DFT results

* Sc17Mo3TcO36 [P1]: r²SCAN (remark: the magnetic order is undecided) maximum magnetic moment on an individual atom 1.71 Bohr magnetons, magnetic polarization J 0.00 T, FM stabilisation energy against the most favourable competing order -1 meV per magnetic atom
* tetragonal Ti-Co-Bi compound Ti₄CoBi₂ [I4/mcm, No. 140]: r²SCAN (remark: the magnetic order is undecided) maximum magnetic moment on an individual atom 0.40 Bohr magnetons, magnetic polarization J 0.00 T, absolute DOS spin polarization at EF 0.00 %, FM stabilisation energy against the most favourable competing order -4 meV per magnetic atom
* Hf4MnBi2 [I4/mcm]: r2SCAN+rVV10 maximum magnetic moment on an individual atom 2.07 Bohr magnetons, magnetic polarization J 0.00 T, absolute DOS spin polarization at EF 0.00 %, FM stabilisation energy against the most favourable competing order -7 meV per magnetic atom
* orthorhombic calcium bismuth chromium oxide Ca₂BiCrO₆ [Cmc2₁, No. 36]: r²SCAN (remark: the magnetic order is undecided) maximum magnetic moment on an individual atom 0.77 Bohr magnetons, magnetic polarization J 0.08 T, FM stabilisation energy against the most favourable competing order 0.0 meV per magnetic atom
* monoclinic SrLaMgRuO₆ [Pc, No. 7]: r²SCAN maximum magnetic moment on an individual atom 1.54 Bohr magnetons, magnetic polarization J 0.00 T, FM stabilisation energy against the most favourable competing order -30 meV per magnetic atom
* triclinic Ag₁₆Cd₇TcSi₈O₃₂ [P1, No. 1]: r²SCAN maximum magnetic moment on an individual atom 1.82 Bohr magnetons, magnetic polarization J 0.00 T, FM stabilisation energy against the most favourable competing order -6 meV per magnetic atom
* triclinic hafnium niobium oxide Hf₇NbO₁₆ [P1, No. 1]: r2SCAN0 (remark: the magnetic order is undecided) maximum magnetic moment on an individual atom 0.47 Bohr magnetons, magnetic polarization J 0.04 T, FM stabilisation energy against the most favourable competing order 0.0 meV per magnetic atom
* triclinic calcium magnesium iron oxide Ca₄MgFe₈O₁₇ [P1, No. 1]: r2SCAN+U+rVV10 (remark: the magnetic order is undecided) maximum magnetic moment on an individual atom 3.96 Bohr magnetons, magnetic polarization J 0.33 T, FM stabilisation energy against the most favourable competing order -139 meV per magnetic atom
* triclinic potassium sodium iron oxide K₂NaFeO₃ [P1̄, No. 2]: r²SCAN maximum magnetic moment on an individual atom 3.53 Bohr magnetons, magnetic polarization J 0.00 T, FM stabilisation energy against the most favourable competing order -96 meV per magnetic atom
* trigonal Mn₂Fe(CN)₆ [P3̄1m, No. 162]: r²SCAN maximum magnetic moment on an individual atom 4.22 Bohr magnetons, magnetic polarization J 0.00 T, FM stabilisation energy against the most favourable competing order -9 meV per magnetic atom
* hexagonal Ti-Mn compound TiMn₂ [P6₃/mmc, No. 194]: r²SCAN maximum magnetic moment on an individual atom 2.88 Bohr magnetons, magnetic polarization J 0.00 T, absolute DOS spin polarization at EF 0.00 %
* Ce3In4Ge [I4/mcm]: r2SCAN+rVV10 (remark: the magnetic order is undecided) maximum magnetic moment on an individual atom 0.97 Bohr magnetons, magnetic polarization J 0.05 T, absolute DOS spin polarization at EF 9 %, FM stabilisation energy against the most favourable competing order -2 meV per magnetic atom
* tetragonal barium lanthanum cobalt oxide BaLa₂CoO₅ [P4/mbm, No. 127]: r²SCAN maximum magnetic moment on an individual atom 2.43 Bohr magnetons, magnetic polarization J 0.25 T
* tetragonal erbium tantalum silicide ErTaSi [P4/nmm, No. 129]: PBEsol (remark: 4f moments left out; the magnetic order is undecided) maximum magnetic moment on an individual atom 0.12 Bohr magnetons, magnetic polarization J 0.08 T, absolute DOS spin polarization at EF 7 %
* monoclinic Gd(SH)S [P2₁/m, No. 11]: r2SCAN+rVV10 maximum magnetic moment on an individual atom 6.97 Bohr magnetons, magnetic polarization J 0.00 T, FM stabilisation energy against the most favourable competing order -2 meV per magnetic atom
* monoclinic Y₁₅FeGe₁₆O₅₆ [Cm, No. 8]: r²SCAN (remark: the magnetic order is undecided) maximum magnetic moment on an individual atom 3.78 Bohr magnetons, magnetic polarization J 0.06 T